DFT results

With DFT-r2SCAN, we obtain for HfNb₅C₆ in No. 12 an average volume per atom of 11 Å3/atom. Calculations on Pb₃O₄ in No. 14 with DFT-HSE06 yield a theoretical band gap of 3.0 eV. Experiment gives Pb3O4 (red lead, P42/mbc) a band gap of 2.14 eV. Calculations on Cs2Nb7O18 in P-3m1 with DFT-r2SCAN yield a density ρ of 4.82 g cm⁻³, an energy above the convex hull of competing phases of -20 meV atom⁻¹, an atomisation energy per atom of 6.48 eV per atom and a D(E_F) of 0.25 per eV per atom. Calculations on the Hᵢ defect in HoRh₂P₂ in No. 139 with DFT-r2SCAN (remark: 4f moments left out) yield a binding energy E_b of one inserted H atom of -1.30 eV, a volume occupied by a single inserted H atom of 4.2 Å^3 and a net cell magnetic moment change ΔM for one added H atom of 0.00 μ_B. With DFT-r2SCAN, we obtain for Sc₃Ti₅N₅ in No. 12 a shear modulus of 122 GPa and a modulus of elasticity of 298 GPa. Calculations on PdTi₈Ge₄Te₈ in No. 166 with DFT-r2SCAN yield a density ρ of 6.34 g cm⁻³, an energy above the convex hull of competing phases of 75 meV atom⁻¹, an atomisation energy per atom of 4.28 eV per atom and a D(E_F) of 0.43 per eV per atom. With DFT-r2SCAN, we obtain for W2FeB2 in Immm a formation energy from the elements of -0.4 eV per atom. With r2SCAN+U+rVV10, we obtain for Fe2Cr4O15 in C2 a formation energy from the elements of -1.5 eV per atom. Calculations on Ga₂₃Si₂As₁₂P₁₁ in No. 156 with DD-RSH-CAM with spin-orbit coupling yield a theoretical band gap of 0.8 eV. Calculations on Zr3Si2As4 in P4/nmm (pair: As Si) with a learned potential yield a minimum ΔE_swap for one atom pair (MLIP energies and geometries, no DFT relaxation) of -0.70 eV and a machine-learned potential energy difference, lowest competing ordering minus the given structure, in cells relaxed by that potential and not by DFT (smallest cells, or any size if clearly below that structure) of -31 meV atom⁻¹. Calculations on the (3 1 0) facet of BiPO₄ in No. 141 with DFT-r2SCAN yield a surface energy γ of 0.6 J/m^2. With r2SCAN (on a learned potential's structures, which DFT didn't relax again where its forces were small, with any size correction from that potential's own relaxations), we obtain for In₃RhO₆ in No. 206 (ion: O, by: vacancy, directions: 1) an O vacancy migration barrier along the lowest-energy path of 0.97 eV.